Calculated properties

When TaInSe$_{2}$ in P-6m2 is calculated with LDA, the mean density of states in a window of roughly ±0.2 eV centred on E$_{F}$ is 0.358 states/eV per atom and the mean magnitude of the group velocity on the Fermi surface is 4.632 10⁵ m/s.
When lonsdaleite-type tin is calculated with MS2, the mean density of states in a window of roughly ±0.2 eV centred on E$_{F}$ is 0.040 states/eV per atom.
We ran HSE06 on MoAu$_{6}$Zn in P4/mmm and found that its mean density of states in a window of roughly ±0.2 eV centred on E$_{F}$ is 0.319 states/eV per atom, its spin polarization near the Fermi level is -34.99 % and its maximum spin magnetic moment on a single atom is 3.159 μ_B.
We ran PBEsol on ScMo5 in C2/m (+1.5% biaxial strain in the (001) plane) and found that its mean density of states in a window of roughly ±0.2 eV centred on E$_{F}$ is 0.675 states/eV per atom, its strain-induced change in total energy is 8.818 meV/atom and its mean biaxial stress (tension positive) is 5.758 GPa.
When AuCu2In in I-4m2 is calculated with LAK, the mean density of states in a window of roughly ±0.2 eV centred on E$_{F}$ is 0.292 states/eV per atom and the mean magnitude of the group velocity on the Fermi surface is 10.96 10⁵ m/s.
We ran AM05 on PtPdCu$_{6}$ in P4/mmm (cell parameters taken from PtNiCu$_{6}$) and found that its mean density of states in a window of roughly ±0.2 eV centred on E$_{F}$ is 0.408 states/eV per atom.
When Zr$_{2}$IrPtCu$_{2}$Al$_{2}$ in P-4m2 is calculated with r2SCAN+SOC, the mean density of states in a window of roughly ±0.2 eV centred on E$_{F}$ is 0.538 states/eV per atom.
When CaCu$_{4}$P$_{2}$ in R-3m (+1% (0001) biaxial strain, out-of-plane dimension fixed) is calculated with LDA, the mean density of states in a window of roughly ±0.2 eV centred on E$_{F}$ is 0.193 states/eV per atom.
When V2MoRu in Fm-3m is calculated with optB86b-vdW, the mean density of states in a window of roughly ±0.2 eV centred on E$_{F}$ is 0.528 states/eV per atom.
We ran vdW-DF2 on LaAg$_{4}$In$_{2}$ in I4/mmm and found that its mean density of states in a window of roughly ±0.2 eV centred on E$_{F}$ is 0.503 states/eV per atom.
When Hf$_{3}$NbC$_{2}$N$_{2}$ in Pmm2 is calculated with HSE06, the mean density of states in a window of roughly ±0.2 eV centred on E$_{F}$ is 0.208 states/eV per atom.
When Ti2N in P-3m1 is calculated with HSE06, the mean density of states in a window of roughly ±0.2 eV centred on E$_{F}$ is 0.689 states/eV per atom and the mean magnitude of the group velocity on the Fermi surface is 3.045 10⁵ m/s.
When ZrCu2Ga in P4/mmm is calculated with BEEF-vdW, the mean density of states in a window of roughly ±0.2 eV centred on E$_{F}$ is 0.843 states/eV per atom and the mean magnitude of the group velocity on the Fermi surface is 3.633 10⁵ m/s.
When Zr$_{2}$TaIn in P4/mmm is calculated with MS-PBEl, the mean density of states in a window of roughly ±0.2 eV centred on E$_{F}$ is 0.965 states/eV per atom and the mean magnitude of the group velocity on the Fermi surface is 3.503 10⁵ m/s.
When PdFeOTe in P4/nmm (-0.5% uniaxial deformation along [110]) is calculated with r2SCAN (remark: doubtful: it relaxed to a cell whose proportions differ from the given one's by over 8%), the mean density of states in a window of roughly ±0.2 eV centred on E$_{F}$ is 0.433 states/eV per atom, the spin polarization near the Fermi level is -29.92 %, the maximum spin magnetic moment on a single atom is 3.719 μ_B, the strain-induced change in total energy is 0.316 meV/atom and the uniaxial stress (+ tensile, − compressive) is -1.110 GPa.
We ran MS0 on MoTiSe2Te2 in P2/m (on the lattice of HfTiSe2Te2) and found that its mean density of states in a window of roughly ±0.2 eV centred on E$_{F}$ is 0.348 states/eV per atom, its spin polarization near the Fermi level is 66.71 % and its maximum spin magnetic moment on a single atom is 2.015 μ_B.
We ran HSE06 on Zr$_{2}$TiCu in P4/mmm ((100) plane strained biaxially by +3%) and found that its mean density of states in a window of roughly ±0.2 eV centred on E$_{F}$ is 0.574 states/eV per atom, its mean magnitude of the group velocity on the Fermi surface is 3.348 10⁵ m/s, its strain-induced change in total energy is 18.54 meV/atom and its mean biaxial stress (tension positive) is 5.402 GPa.
When YRuIrSi$_{2}$ in I-4m2 is calculated with AM05, the mean density of states in a window of roughly ±0.2 eV centred on E$_{F}$ is 0.318 states/eV per atom.
When Zr5Ga in P4/mmm is calculated with r2SCAN, the mean density of states in a window of roughly ±0.2 eV centred on E$_{F}$ is 1.128 states/eV per atom.
We ran HSE06 on AlZn$_{3}$ in R-3m ((0001) plane strained biaxially by -1.5%) (remark: doubtful: it relaxed to a cell whose proportions differ from the given one's by over 8%) and found that its mean density of states in a window of roughly ±0.2 eV centred on E$_{F}$ is 0.249 states/eV per atom, its mean magnitude of the group velocity on the Fermi surface is 15.16 10⁵ m/s, its strain-induced change in total energy is 2.445 meV/atom and its mean biaxial stress (tension positive) is 0.384 GPa.
When ScPdGa in P-6m2 is calculated with LDA (VWN), the mean density of states in a window of roughly ±0.2 eV centred on E$_{F}$ is 0.603 states/eV per atom and the mean magnitude of the group velocity on the Fermi surface is 4.292 10⁵ m/s.
We ran HSEsol+SOC on AuInTe4 in C2/m and found that its mean density of states in a window of roughly ±0.2 eV centred on E$_{F}$ is 0.361 states/eV per atom.
When LaRuGe in P6$_{3}$/mmc is calculated with HSE06, the mean density of states in a window of roughly ±0.2 eV centred on E$_{F}$ is 0.634 states/eV per atom.
When ordered Ta$_{1.5}$Nb$_{0.5}$Re in P4/mmm is calculated with HISS, the mean density of states in a window of roughly ±0.2 eV centred on E$_{F}$ is 0.331 states/eV per atom.
We ran WC on aluminum antimonide (AlSb) in P6$_{3}$/mmc and found that its mean density of states in a window of roughly ±0.2 eV centred on E$_{F}$ is 0.377 states/eV per atom and its mean magnitude of the group velocity on the Fermi surface is 7.804 10⁵ m/s.
When ordered Sn$_{0.5}$Ge$_{0.5}$ in P-6m2 (+1.5% uniaxial deformation along [0001]) is calculated with LDA (VWN), the mean density of states in a window of roughly ±0.2 eV centred on E$_{F}$ is 0.075 states/eV per atom.
When InAuSb$_{2}$ in P3m1 (cell parameters taken from InGaSb$_{2}$) is calculated with r2SCAN+D4, the mean density of states in a window of roughly ±0.2 eV centred on E$_{F}$ is 0.820 states/eV per atom and the mean magnitude of the group velocity on the Fermi surface is 4.582 10⁵ m/s.
We ran PBEsol on RhPtNi$_{2}$Ge$_{2}$ in P4mm and found that its mean density of states in a window of roughly ±0.2 eV centred on E$_{F}$ is 0.428 states/eV per atom, its G$_{VRH}$ is 59.66 GPa, its VRH-averaged elastic modulus E is 163.8 GPa, its single-crystal elastic constant C11 is 258.7 GPa, its single-crystal elastic constant C12 is 195.0 GPa and its single-crystal elastic constant C13 is 172.7 GPa.
When PbGe5 in Imm2 is calculated with WC, the mean density of states in a window of roughly ±0.2 eV centred on E$_{F}$ is 0.092 states/eV per atom.
When Cu$_{3}$Sn in I4/mmm is calculated with HSE06, the mean density of states in a window of roughly ±0.2 eV centred on E$_{F}$ is 0.182 states/eV per atom.
We ran optB88-vdW on Mo3S4Se2 in Cm (on the lattice of Hf3S4Se2) and found that its mean density of states in a window of roughly ±0.2 eV centred on E$_{F}$ is 0.717 states/eV per atom, its spin polarization near the Fermi level is 15.88 % and its maximum spin magnetic moment on a single atom is 0.927 μ_B.
We ran TM on TiSSe in R-3m and found that its mean density of states in a window of roughly ±0.2 eV centred on E$_{F}$ is 0.214 states/eV per atom.